Computed values

Compound; Space group; Method; Shear modulus [GPa]; E-modulus [GPa]; measured
ordered MgSe0.5S0.5; No. 166; r²SCAN; 52; 126; -
La5Mo2O12; No. 12; r²SCAN; 58; 154; -
USbTe; No. 129; r2SCAN+rVV10; 41; 102; -
PrNi5Sn; No. 194; r²SCAN; 50; 135; -
Ba2CrNbO6; No. 194; r²SCAN; 92; 228; -
Gd2PdGe2; No. 12; r²SCAN; 53; 133; -
CaYAlO4; No. 107; r²SCAN; 116; 287; -
HfOsSi; No. 189; r²SCAN; 128; 325; -
ScPtCd; P-62m; r²SCAN; 16; 46; -
BaPt2SnBi; No. 11; r2SCAN+rVV10; 24; 67; -
Ta2Al4C5; No. 166; PBEsol; 143; 352; -
ThTa2O7; No. 74; r²SCAN; 98; 242; -
Sc3PN; No. 63; r2SCAN+rVV10; 92; 224; -
Zr6CN2; P-31m; r²SCAN; 78; 198; -
ordered Mg0.5Hg0.5Se; No. 31; r²SCAN; 15; 42; -
Hf4PbC3; P63/mmc; r2SCAN+rVV10; 124; 302; -
ordered Ba1.875Ca0.125CuO3; No. 5; r2SCAN+U; 41; 107; -
CaY3; No. 194; r²SCAN; 24; 57; -
Y4Mg3In; R-3m; r²SCAN; 31; 76; -
Hg3Se2S; No. 44; PBEsol; 15; 40; -
anatase TiO2; I41/amd; r²SCAN; 62; 168; TiO2 (rutile, P42/mnm): shear modulus = 108.1 GPa (isotropic polycrystalline average), Young's modulus = 290 GPa
LiLa3MnO7; No. 11; r2SCAN+U; 78; 195; -
Mn2CoB2; No. 127; r2SCAN+rVV10; 164; 397; -
Mg2CoTa2O8; No. 15; r2SCAN+U; 70; 183; -